adsorbate-free TiN(100), one impact of a neutral 50 eV Ar atom, incident at 30° from the normal, on a line that passes 0.06 Å from N at the top and 1.98 Å from Ti 0.2 Å below the top, slab at 0 K by r2SCAN molecular dynamics (remark: one trajectory, not a mean) -> max. Ar depth relative to the highest host atom (positive below, negative above) 0.23 Å, projectile–N d_min over the whole run 1.30 Å, projectile–Ti d_min over the whole run 1.95 Å, largest kinetic energy acquired by a recoiling Ti atom of the target 6.18 eV, largest kinetic energy acquired by a recoiling N atom of the target 18.18 eV
InGaZnO4 (#10), O_{i}-Al_{Ga}, ordered cation arrangement, net magnetization 1 μB (q = +1), 0 μB (q = 0) by DFT (r2SCAN) (remark: one charge would lose its carrier to a band; this method missed its lab check) -> ε(+/0) − Ev -0.14 eV, Ec − ε(+/0) 1.93 eV
zinc on the silicon site near the interface of a-SiO2 on a-InGaZnO4, 4-coordinated site (all O) in amorphous SiO2, 0.8 Å away from interface 2 by DFT (r2SCAN) (remark: one site in one model; includes a wider rearrangement of the stack; involves a charge at which the stack's own anions bond to each other; not converged with the cell's size; the same calculation in HSE06 missed its lab check) -> thermodynamic charge-state transition energy (0/-2) measured from the valence band top of amorphous InGaZnO4 0.81 eV
antipolar Pbca-Hf0.5Zr0.5O2 with 18.8% of the host cations replaced by terbium and 4.69% of the oxygen sites left vacant to compensate, σ = 0, single SQS configuration, Hf13Zr13Tb6O61 by r2SCAN+rVV10 (remark: the antipolar phase is strongly distorted; a more distorted form of the stress-free antipolar phase is lower) -> average Bader charge of Tb 2.19 e, average Bader charge of Hf 2.72 e, average Bader charge of Zr 2.68 e, average Bader charge of O -1.37 e
ordered In0.25Al0.75P (#215), W_{Al} center, ordered alloy by hybrid DFT (HSE06) -> nearest-neighbour W–P distance, charge state +2 2.34 Å, magnitude of the W displacement from its lattice site for defect charge +2 0.02 Å, nearest-neighbour W–P distance, charge state +1 2.37 Å, magnitude of the W displacement from its lattice site for defect charge +1 0.01 Å, nearest-neighbour W–P distance, charge state 0 2.41 Å, magnitude of the W displacement from its lattice site for defect charge 0 0.01 Å
N at the Σ17 (410)[001] symmetric tilt grain boundary in fcc Cu, one solute atom per 0.79 nm² by RPBE (remark: only its sign in r2SCAN was checked against measurements) -> Rice-Wang change in work of separation per solute atom, solute at its most stable site on either fracture surface (negative if embrittling) -0.49 eV
amorphous phase of In-Ga-Zn-O with 3:1:1 cation stoichiometry, Zn atom (bonded to 4 O; 2.93 Å from the defect) at an O vacancy (charge +2; the missing O was bonded to 2 In and 2 Zn; nearest metals In at 2.0 Å, In at 2.2 Å, Zn at 2.6 Å, Zn at 2.9 Å and Zn at 3.1 Å) by LAK on r2SCAN geometries (remark: such values missed their lab check; a learned potential made the glass; includes a lasting rearrangement of the glass) -> C_Q (e²qQ/h) of ⁶⁷Zn -29.7 MHz
α-cristobalite SiO2(101) with 4.9 single silanols per nm², band of the rock of CH3 bonded to N (mixed with the antisymmetric deformation of CH3 bonded to N; the highest in wavenumber of 3 such; 2 modes per cell) at the reacting site after the step O-Mo(NMe2)3* → O-MoH(NMe2)2* + MeN=CH2 (earlier: Mo(NMe2)4 binds at O-H and loses NMe2 as HNMe2), 1.6 nm² cell by r2SCAN+rVV10 (remark: not checked against measurements; the product may have lower forms) -> infrared intensity I⊥ (per cell, field perpendicular to the surface plane) 5.1 km/mol
Ga2O3 in the amorphous phase, O atom (bonded to 3 Ga; 3.67 Å from the defect) at interstitial H (charge -1; as H on metal; nearest metals Ga at 1.5 Å, Ga at 2.6 Å, Ga at 3.4 Å, Ga at 3.4 Å and Ga at 3.5 Å) by HSE06 on r2SCAN geometries (remark: such values missed their lab check; a learned potential made the glass; usually not the lowest form at this charge) -> oxygen-17 quadrupolar coupling C_Q 5.31 MHz
the aqueous half-reaction [WOF3(OH)(H2O)]⁻ + H⁺ + e⁻ ⇌ [WF3(OH)2(H2O)]⁻ by r2SCAN-D4/SMD//B3LYP-D4 with no outer waters (remark: the same calculation in ωB97M-V/SMD missed its lab check; the method's mean absolute error on like measurements is 0.26 V; a species may have a lower form) -> standard half-cell reduction potential versus SHE -1.29 V
the reaction Ru(cymene)(chd)* → Ru(cyclo[CH2CHCHCHCHCH])(cymene)* + H* on Ru(0001) precovered with 5.7 CO per nm², 1.59 nm² cell, chd: 1,3-cyclohexadiene, cymene: p-cymene by harmonic transition-state theory on optB88-vdW//rev-vdW-DF2 (remark: the same calculation in rev-vdW-DF2 missed its lab check on clean surfaces' barriers; any barrier to entering the layer is left out; may be too fast, as any rise to the separated fragments isn't counted) -> decadic logarithm of the reactive sticking coefficient at 300 °C in the absence of blocking by the layer 0.0
bare NiAl(110), ordered monolayer of the carboxylic acid C12H22O2 (R-COOH → RCOO* + ½ H2, R = undec-10-enyl), 4.33 molecules per nm², 1 per cell by rev-vdW-DF2 -> n(gauche) for the tail bonds 0 per cell, mean count of surface attachment bonds 2 per molecule, average adsorbate–substrate bond length d(O–Al) 1.90 Å
porous organosilicate glass (SiCOH) with two methyl groups to three Si (modelled as Si27C18O45H54), reaction Si-CH3 + H2S → Si-SH + CH4 of one molecule with one Si-CH3 bond, at one 1.84 Å bond picked as typical, with the attacked Si bonded to 3 O and 1 C, and the leaving C to 3 H and 1 Si at angles of 110°, 111° and 111° to the bond by transition-state theory on r2SCAN+rVV10 (remark: not checked against measurements; the glass is a bond-switching model; no tunnelling or back reaction) -> log10(A/s⁻¹) at 900 °C (ZPE term included in A) 11.4
TiSi2 (#63), Mo_{i} diffusion, lattice constants a < c < b by DFT (r2SCAN) -> μ(Mo) at the transition state 0 μ_B, relaxation volume at the saddle point 27.9 Å³, d_min(Mo-Si) at the TS 2.32 Å, d_min(Mo-Ti) at the TS 2.63 Å
Sc,Mo-codoped polar orthorhombic Hf0.5Zr0.5O2 (Pca2₁) with 12.5% Sc and 6.25% Mo on the cation sites, mechanically free, single SQS configuration Hf13Zr13Sc4Mo2O64, uniform polarization flip, spacer layers turn polar and polar layers turn into spacers by DFT (r2SCAN) (remark: not checked against measurements) -> energy of the switched state referenced to the as-built state, dopants staying on the same sites -1.8 meV per formula unit, spontaneous polarization Ps (half the switched charge along c) 45.2 μC cm⁻²
zinc-blende CdTe (F-43m), interstitial H, net spin 1 μB at charge 0 and 0 μB at charge -1 by hybrid DFT (HSE06) (remark: one charge is never the lowest (negative U); such energies were too low in their lab check) -> vertical photoionization energy for electron emission from charge state -1 1.39 eV, vertical PL energy, valence band hole captured by the defect at q = -1 0.12 eV
amorphous oxide of In and Ga in the atomic ratio 1:2, In atom (bonded to 6 O; 3.59 Å from the defect) at an O vacancy holding one H (charge +1; as H on metal; the missing O was bonded to 2 In and 1 Ga; nearest metals Ga at 1.9 Å, In at 2.7 Å, Ga at 3.0 Å, Ga at 3.2 Å and In at 3.2 Å) by HSE06 on r2SCAN geometries (remark: such values missed their lab check, which had only other elements; a learned potential made the glass) -> C_Q(¹¹⁵In) -193 MHz
SnO2 glass, one H2O molecule, at one cell's bottleneck, in a ring of 5 Sn and 5 O atoms, centred 0.96 Å from the nearest atom of the undisturbed glass, closest contact H to O 1.33 Å by r2SCAN+rVV10 (remark: not checked against measurements; a learned potential made the glass; bonds of the glass change; for the intact gas, which may also react with the glass; the barrier is only a lower bound for its path) -> permeation barrier (highest point on the lowest-barrier path through the glass, relative to the free gas) 2.49 eV, diffusion activation energy ED (maximum along the most favourable pathway through the glass, measured from the most stable site) 3.20 eV, zero-point energy correction to the permeation barrier 0.11 eV
rutile GeO2, W_{Ge} center, total magnetic moment 0 μB for q = +2 and 1 μB for q = +1 by HISS (remark: this method missed its lab check) -> ε(2+/+) − Ev 1.95 eV, Ec − ε(2+/+) 3.09 eV
Co solute at the CSL-matched Mo(110)‖Ti(0001) interface, interfacial solute density of one atom per 1.05 nm², 15:14 surface cells in coincidence at 0.4°, titanium layer strained by 1.4% and -0.6% by DFT (r2SCAN) (remark: this method missed its lab check; an idealized interface, with no sites tried inside the Ti; the partner has distorted; the host has moments that may be an artifact) -> effect of solute on work of separation, per solute atom, Rice-Wang (positive = cohesion-enhancing, negative = embrittling), Mo-side fracture surface carrying the solute 1.29 eV, change in the Griffith work of interfacial separation due to the solute (solute on the Mo fracture surface) 0.20 J/m^2
W (#229), (5 2 3) face, miscut from (211), without reconstruction by r2SCAN+rVV10 on rescaled PBEsol geometries (remark: not checked against measurements) -> vacuum work function 4.49 eV; vs measured: W (bcc, Im-3m): work function 4.55 eV
gas-phase protolysis MoH2(EtCp)2 + N2H4 → MoH2(NH2NH)(EtCp) + EtCpH, EtCpH: 1-ethylcyclopentadiene by r2SCAN-D4//ωB97X-D3(BJ) (remark: the same calculation in ωB97M-V missed its lab check on activation energies; the saddle lies below the separated products) -> activation enthalpy at 298 K relative to the separated reactants on the singlet surface 127.0 kJ mol⁻¹
fluorite CaF2, V_{F}-V_{F}, lowest-energy structure taken separately for each charge by hybrid DFT (HSE06) (remark: the supercell may bias an open shell's anisotropy; not checked against measurements) -> lowest (most negative or least positive) strain derivative of the formation energy among defect orientations, (001) biaxial tension, charge state -1, Fermi level at the valence band maximum -83 meV/%, maximum dE_f/dε over defect orientations for biaxial tensile strain in the (001) plane, q = -1, EF at the VBM -70 meV/%, minimum ∂E_form/∂ε over orientations, uniaxial tension along [110] with lateral relaxation, charge state -1, Fermi level at Ev -30 meV/%, max. dE_f/dε over orientations (uniaxial stress ∥ [110], tensile ε > 0, q = -1, EF = E_VBM) -12 meV/%
Si0.5Ge0.5(100), with OH on each dimer's Si and H on its Ge, on alternate sides of the row, C atom (in C4F6; bonded to 2 F and C) of reacted hexafluorobutadiene (inserted into a surface Ge-Si bond), coverage 0.82 per nm² by PBEsol ΔSCF on r2SCAN+rVV10 geometries (remark: its lab check passed, but had no case like this; one random arrangement of the alloy; other products may be lower; less sure, as electrons probably drifted into a level that the hole pulls down) -> binding energy Eb of the carbon 1s level with respect to the vacuum level of the surface without adsorbates (calibrated to one measured line) 293.80 eV
missing oxygen atom with 2 added hydrogen atoms near the GaN(1-100)/SiO2 interface, depth in a-SiO2 = 0.7 Å, relative to interface 1 by TASK (remark: one site in one model; includes a wider rearrangement of the stack; the same calculation in HSE06 missed its lab check) -> Et − Ev (+2/0), GaN 2.42 eV
Ag (#225), V_{Ag}-N_{i} by RPBE + defect scattering theory -> residual resistivity increase per at.% of defects, dilute limit 10.3 μΩ cm per at.%
bare tetragonal SrTiO3(001), SrO-ended, ordered monolayer of the sulfonic acid C4H10O3S (R-SO3H → RSO3* + H*, R = butyl, H* on a surface anion) by optB88-vdW on rev-vdW-DF2 geometries (remark: not checked against measurements; a small difference, which magnifies errors) -> reaction energy per additional molecule as coverage goes from 2.20 to 3.30 nm⁻² (negative if favourable) -3.4 eV, reaction energy per additional molecule as coverage goes from 3.30 to 4.95 nm⁻² (negative if favourable) -2.2 eV
amorphous In-Ga oxide (In:Ga = 1:5), Ga atom (bonded to 5 O; 3.17 Å from the defect) at an O vacancy holding two H (charge 0; as two H on metals; the missing O was bonded to 1 In and 2 Ga; nearest metals Ga at 1.6 Å, Ga at 2.1 Å, In at 2.4 Å, Ga at 3.2 Å and Ga at 3.6 Å) by HSE06 on r2SCAN geometries (remark: such values missed their lab check; a learned potential made the glass) -> ⁷¹Ga quadrupolar coupling constant C_Q -13.0 MHz
hexagonal La2O3 (#164), C_{La} center, total magnetic moment 1 μB for q = -4 and 0 μB for q = -5 by DD-r2SCAN + one-dimensional multiphonon theory with HSE06 coupling (remark: the same atoms are lower as another defect; an unsure charge correction; the repulsion is overstated; such values missed their lab check badly, and real capture can be far faster) -> electron capture cross section by direct multiphonon emission at 300 K for the defect in charge state -4 6.1e-19 cm²
free-standing wz-AlN(0001) (bulk space group P6_3mc, thickness of 7 cation layers), 2×2 lateral cell, 3 adsorbed OH⁻ on the positive polar face and 3 H⁺ on the negative one, 1 Lu on Al sites per 33 Å² in the first cation layer of the positive face by r2SCAN+rVV10 (remark: not checked against measurements; includes a lasting rearrangement of the host) -> mean bond-vector displacement upon doping in cation plane 7, counted from the positive polarization face 0.00 Å
S added to a regular C-C bond near the SiO2/4H-SiC polar-face interface (model 4), 1.1 Å inside 4H-SiC from interface 1, SiO2/4H-SiC on the (0001) Si face by HISS (remark: one site in one model; the defect moves or rebonds away from this site; the same calculation in HSE06 missed its lab check) -> Fermi level above the 4H-SiC VBM at which charge states +2 and 0 have equal formation energy 0.42 eV
an O vacancy near the interface of SiO2 on Si0.75Ge0.25(001) strained to Si, 5.7 Å into the amorphous SiO2 from interface 1, total charge 0, reaction: Si-Si + HCl → Si-Cl + H-Si by HISS (remark: one path at one site in one model; an end point may not be fully relaxed; may include a change elsewhere in the stack; the reactants have a lower arrangement; not checked against measurements) -> initial-state energy relative to the isolated neutral site and gas-phase HCl 0.25 eV